- Co2N (space group Cmmm), double counting: fixed, bands: pbesol, kelvin: 600: PBEsol+DMFT at 600 K with a fixed double counting, paramagnetic paramagnet's gap by DMFT 0.0 eV, mass enhancement by DMFT 2.18, electronic heat capacity coefficient γ by DMFT, per formula unit 27.4 mJ/(mol K²), paramagnet's largest lasting local moment along one axis by DMFT 0.65 μB, largest instantaneous local moment along one axis by DMFT 1.57 μB
- FeB2 (space group R-3m), double counting: fixed, bands: pbesol, kelvin: 600: PBEsol+DMFT at 600 K with a fixed double counting, paramagnetic paramagnet's gap by DMFT 0.0 eV, mass enhancement by DMFT 2.19, electronic heat capacity coefficient γ by DMFT, per formula unit 17.9 mJ/(mol K²), paramagnet's largest lasting local moment along one axis by DMFT 0.85 μB, largest instantaneous local moment along one axis by DMFT 1.90 μB